Calculated properties

Calculations on ordered Hg0.5Cd0.5S0.5Se0.5 in P3m1, No. 156 with r2SCAN yield a formation energy from the elements of -0.47 eV/atom.
Calculations on CoCuIn2Ni2 in P3m1, No. 156 with MACE-MPA-0 (machine-learned potential) yield a formation energy from the elements of 0.03 eV/atom.
Calculations on In2Al3As4P in I-4m2 with PBEsol yield a formation energy from the elements of -0.34 eV/atom.
Calculations on NbRh12V3 in Im-3m, No. 229 with r2SCAN yield a formation energy from the elements of -0.45 eV/atom.
With r2SCAN, we obtain for As2AuCs5 in R-3m, No. 166 a formation energy from the elements of -0.54 eV/atom.
With SCAN+rVV10, we obtain for ordered In0.5Ga1.5NAs in P3m1, No. 156 a formation energy from the elements of -0.17 eV/atom.
Calculations on C3N3Ti4V2 in P3m1, No. 156 with r2SCAN+rVV10 yield a formation energy from the elements of -0.93 eV/atom.
With r2SCAN, we obtain for AlSiGe2C3N in Pm a formation energy from the elements of -0.23 eV/atom.
With rev-vdW-DF2, we obtain for Mo3ReS6Te2 in Cm, No. 8 a formation energy from the elements of -0.69 eV/atom.
With mBEEF, we obtain for C3V2W2 in C2/m, No. 12 (remark: doubtful: it includes the strain energy of another functional's geometry) a formation energy from the elements of -0.24 eV/atom.
With HSE06, we obtain for Al5Co2Ni2Pt in P4mm, No. 99 (remark: doubtful: it includes the strain energy of another functional's geometry) a formation energy from the elements of -0.69 eV/atom.
Calculations on Al3Ge2In3Ni in P-62m, No. 189 with MACE-MPA-0 (machine-learned potential) yield a formation energy from the elements of -0.03 eV/atom.
With r2SCAN, we obtain for MnFe2Sn in P4/mmm (remark: doubtful: it includes the strain energy of another functional's geometry) a formation energy from the elements of 0.28 eV/atom.
Calculations on EuLaMn2O6 in P4/mmm, No. 123 with PBEsol yield a formation energy from the elements of -2.62 eV/atom.
Calculations on Al2GeMgO6 in R3, No. 146 with SCAN+rVV10 (remark: doubtful: it includes the strain energy of another functional's geometry) yield a formation energy from the elements of -2.94 eV/atom.
Calculations on GdGaO3 in Pm-3m with HSE06 (remark: doubtful: it includes the strain energy of another functional's geometry) yield a formation energy from the elements of -2.61 eV/atom.
With PBEsol, we obtain for Ti2Mn2VNiAl2 in P-4m2 (remark: doubtful) a formation energy from the elements of -0.30 eV/atom.
Calculations on triiron nitride in P-6m2, No. 187 with MACE-MPA-0 (machine-learned potential) yield a formation energy from the elements of 0.08 eV/atom.
With WC, we obtain for Cs2GeSe4Zn in P4/nbm, No. 125 (remark: doubtful: it includes the strain energy of another functional's geometry) a formation energy from the elements of -0.77 eV/atom.
With PET-OMat-S (machine-learned potential), we obtain for Fe3Pd in Cmmm, No. 65 a formation energy from the elements of 0.04 eV/atom.
With r2SCAN, we obtain for BaSr2CaZr2Ti2O12 in R3m a formation energy from the elements of -3.51 eV/atom.
With r2SCAN+rVV10, we obtain for W4Te5S3 in Cm a formation energy from the elements of -0.39 eV/atom.
Calculations on B8 beryllium telluride with AM05 yield a formation energy from the elements of 0.10 eV/atom.
With vdW-DF2, we obtain for S6Se4Sn3Zr2 in P3m1, No. 156 a formation energy from the elements of -0.84 eV/atom.
Calculations on Sn6SSeTe4 in Cm with PBEsol yield a formation energy from the elements of -0.22 eV/atom.
Calculations on IrCo5Ni4 in P3m1 with MACE-MPA-0 (machine-learned potential) yield a formation energy from the elements of 0.05 eV/atom.
Calculations on Ga2SSe2 in R3m, No. 160 with r2SCAN+rVV10 (remark: doubtful: it includes the strain energy of another functional's geometry) yield a formation energy from the elements of -0.58 eV/atom.
With BLYP, we obtain for ruthenium tetraphosphide in C2221, No. 20 a formation energy from the elements of -0.33 eV/atom.
Calculations on Co4NiSi5 in P4/m, No. 83 with PBEsol yield a formation energy from the elements of -0.50 eV/atom.
Calculations on Ba2UCu2S5 in C2/m with PBEsol yield a formation energy from the elements of -1.44 eV/atom.
With LDA, we obtain for YLiO2 in P63/mmc a formation energy from the elements of -3.22 eV/atom.
With PET-OMAD-S (machine-learned potential), we obtain for AsBiLa2 in Imma, No. 74 a formation energy from the elements of -1.09 eV/atom.